Computed values

When C in Si(001) under Sb at Δμ = −0.45 eV is calculated with VASP (PBE), the surface energy is 0.769 J/m², the clearing potential is -0.906 eV, the distance to a phase boundary is 0.45 eV and the segregation energy is 0.154 eV. When Si in Ge(001) under −2% strain exposed to Sb at Δμ_Sb = −0.2 eV is calculated with our DFT code (LDA), the surface energy is 0.595 J/m², the clearing potential is -0.658 eV, the mean surface stress is 0.0909 N/m, the distance to a phase boundary is 0.46 eV and the segregation energy is 0.0561 eV. When rhombohedral MgNbF<sub>6</sub> is calculated with r2SCAN, for its lowest face, the surface energy is 0.32 J/m² and the ionisation energy of the face is 4.87 eV. We ran VASP (PBE) on Sn in Ge(001) in the presence of Cl (Δμ = −0.02 eV) and found that its surface energy is 0.186 J/m², its mean surface stress is -0.123 N/m, its distance to a phase boundary is 0.63 eV and its segregation energy is -0.224 eV.